Simulation summary

amorphous In-Ga-O with In:Ga = 1:5, Ga atom (bonded to 4 O; 2.46 Å from the defect) at interstitial H (charge -1; as a hydroxyl; nearest metals Ga at 2.5 Å, Ga at 2.5 Å, Ga at 2.6 Å, Ga at 2.6 Å and Ga at 2.9 Å) by HSE06 on r2SCAN geometries (remark: such values missed their lab check; a learned potential made the glass; metals trap two of the electrons, and in HSE06 such forms are almost never as stable as charge +1; includes a lasting rearrangement of the glass) → quadrupole coupling C_Q of ⁷¹Ga 31.1 MHz
amorphous Ga-Zn-O with Ga:Zn = 5:1, Ga atom (bonded to 4 O at 1.82 to 1.95 Å), defect-free, quenched sample 3 by HSE06 on r2SCAN geometries (remark: such values missed their lab check; a learned potential made the glass) → quadrupole coupling C_Q of ⁷¹Ga 24.8 MHz